DFT results

Formula; Symmetry; Functional; ΔEf [eV atom⁻¹]
BaCr2P2; I4/mmm, #139; r2SCAN; -0.84